| crystal | space group | functional | slope of ln(magnetic moment) vs. ln(volume) | bulk modulus B [GPa] |
|---|---|---|---|---|
| intermetallic VIrGa | #189 | r2SCAN meta-GGA | 6.40 | 205 |
| Co2NbSn | Fm-3m | r2SCAN meta-GGA | 0.30 | 187 |
| CuCr2WO8 | Cmmm | r2SCAN+U | 0.59 | 213 |
| intermetallic La2Co2In | #65 | r2SCAN meta-GGA | 0.81 | 56.3 |
| titanium vanadium sulfide Ti3VS6 | #163 | r2SCAN meta-GGA | 1.01 | 74.8 |
| Mn(H2PO4)2·2H2O | #14 | r2SCAN+U+rVV10 | 0.01 | 42.5 |
| intermetallic Ta6Mn5Co | #71 | r2SCAN meta-GGA | 0.78 | 246 |
| manganese nickel platinum antimonide Mn2NiPtSb2 | #160 | r2SCAN meta-GGA | 0.30 | 113 |
| intermetallic Zr5NiZn4 | #123 | r2SCAN meta-GGA | 2.87 | 117 |
| gadolinium ruthenium germanide GdRuGe | #62 | r2SCAN meta-GGA | 0.08 | 126 |
| intermetallic MnCo5 | #189 | r2SCAN meta-GGA | 0.48 | 195 |
| manganese hafnium tin oxide Mn2HfSnO6 | #146 | r2SCAN+U | 0.09 | 183 |
| Zr2Fe3Al | P63/mmc | r2SCAN meta-GGA | 1.44 | 128 |
| TaTe2 | Fmm2 | r2SCAN+rVV10 | 1.37 | 28.5 |
| intermetallic Ti3Pt2Ga4 | #12 | r2SCAN meta-GGA | 4.33 | 144 |
| intermetallic Sc4CoCu2Zn | #166 | r2SCAN meta-GGA | 2.38 | 89.7 |
| manganese scandium sulfide MnSc3S6 | #146 | r2SCAN meta-GGA | 0.48 | 82.5 |
| Au1 Bi1 C2 Sc4 | #187 | r2SCAN meta-GGA | 1.59 | 102 |
| intermetallic V3FeRu4 | #166 | r2SCAN meta-GGA | 2.24 | 252 |
| LaFeAl | C2/m | r2SCAN meta-GGA | 0.89 | 53.5 |
| intermetallic Ba5Sr12Ca | #65 | r2SCAN meta-GGA | 0.13 | 11.1 |
| V3Au2 | I4/mmm | r2SCAN meta-GGA | 3.48 | 146 |
| mercury osmium oxide Hg2Os2O7 | #227 | r2SCAN meta-GGA | 0.50 | 192 |
| intermetallic Ta5Co | #12 | r2SCAN meta-GGA | 1.67 | 202 |